Simulation summary

Na2AgSb [Cmcm]
functional: HSE06 + spin-orbit coupling
Sa (undoped, 600 K): 147 uV/K
Sa (undoped, 900 K): -91 uV/K
thermoelectric power of the undoped crystal parallel to the b axis at 600 K: -724 uV/K
thermoelectric power of the undoped crystal parallel to the b axis at 900 K: -363 uV/K
thermoelectric power of the undoped crystal parallel to the c axis at 600 K: -149 uV/K
thermoelectric power of the undoped crystal parallel to the c axis at 900 K: -188 uV/K